* orthorhombic V5Pd (No. 65): r²SCAN longest distance from Pd to its first shell of neighbours 3.000 Å
* orthorhombic ZrPd3Au2 (No. 65), (001) biaxial strain, ε = -1%: r²SCAN longest distance from Pd to its first shell of neighbours 2.927 Å, strain normal to the (001) plane 1.197 %
* orthorhombic PdAg5 (No. 65), (100) biaxial strain, ε = +1.6%: r²SCAN longest distance from Pd to its first shell of neighbours 2.893 Å, strain normal to the (100) plane -2.262 %
* Pd6CuAu2Zn3 (Cmmm): r²SCAN longest distance from Pd to its first shell of neighbours 3.142 Å
* monoclinic CeZrPd2Sb2 (No. 12), +3% uniaxial strain parallel to [11-20]: PBEsol longest distance from Pd to its first shell of neighbours 2.923 Å, mean transverse strain -1.013 %